ruthenium (P6_3/mmc, hexagonal), adsorbed atomic S on the (0001) surface, close-packed B step with a triangular microfacet, on unreconstructed stepped (01-19) with terraces averaging 10.5 Å wide between alternating A- and B-type steps, one S every 8.1 Å along the step | RPBE on rescaled PBEsol geometries (remark: the same calculation in r2SCAN+rVV10 missed its lab check) | step binding energy (most stable step site vs. most stable terrace site, positive if the step is favored) 0.12 eV | change in step energy per unit length on moving S from the terrace to the step -14 meV/Å | log10 of the step-to-terrace site occupancy ratio (most stable site of each, dilute Boltzmann estimate at 25 °C) 1.9 | log10 of the step-to-terrace site occupancy ratio (most stable site of each, dilute Boltzmann estimate at 200 °C) 1.2 | log10 of the step-to-terrace site occupancy ratio (most stable site of each, dilute Boltzmann estimate at 400 °C) 0.9
Al (Fm-3m), solute Ag on the (111) surface, unreconstructed, with the B step (close-packed, with a triangular microfacet), on the vicinal (332) surface with terraces 13.1 Å wide, one Ag per 8.5 Å of step | r2SCAN+rVV10 on rescaled PBEsol geometries (remark: this method missed its lab check; sensitive to the k-mesh) | step binding energy (most stable step site vs. most stable terrace site, positive if the step is favored) 0.25 eV | change in step energy per unit length on moving Ag from the terrace to the step -29 meV/Å | log10 of the step-to-terrace site occupancy ratio (most stable site of each, dilute Boltzmann estimate at 25 °C) 4.2 | log10 of the step-to-terrace site occupancy ratio (most stable site of each, dilute Boltzmann estimate at 200 °C) 2.7 | log10 of the step-to-terrace site occupancy ratio (most stable site of each, dilute Boltzmann estimate at 400 °C) 1.9
Cu (Fm-3m), adsorbed atomic I on the (100) surface, unreconstructed, with the step along [011], on the vicinal (9 -1 1) surface with terraces 11.4 Å wide, one I per 7.6 Å of step | r2SCAN+rVV10 on rescaled PBEsol geometries (remark: this method missed its lab check; the binding is too near zero to tell its sign) | step binding energy (most stable step site vs. most stable terrace site, positive if the step is favored) 0.02 eV | change in step energy per unit length on moving I from the terrace to the step -3 meV/Å | log10 of the step-to-terrace site occupancy ratio (most stable site of each, dilute Boltzmann estimate at 25 °C) 0.3 | log10 of the step-to-terrace site occupancy ratio (most stable site of each, dilute Boltzmann estimate at 200 °C) 0.2 | log10 of the step-to-terrace site occupancy ratio (most stable site of each, dilute Boltzmann estimate at 400 °C) 0.1
rhodium metal (Fm-3m, cubic), solute Si on the (111) surface, unreconstructed stepped (332) slab, type-B close-packed step edge with a triangular microfacet, terraces 12.3 Å across, 8.0 Å of step per Si atom | r2SCAN+rVV10 on rescaled PBEsol geometries (remark: this method missed its lab check; run without spin, though the metal is nearly magnetic) | step binding energy (most stable step site vs. most stable terrace site, positive if the step is favored) 0.42 eV | change in step energy per unit length on moving Si from the terrace to the step -53 meV/Å | log10 of the step-to-terrace site occupancy ratio (most stable site of each, dilute Boltzmann estimate at 25 °C) 7.2 | log10 of the step-to-terrace site occupancy ratio (most stable site of each, dilute Boltzmann estimate at 200 °C) 4.5 | log10 of the step-to-terrace site occupancy ratio (most stable site of each, dilute Boltzmann estimate at 400 °C) 3.2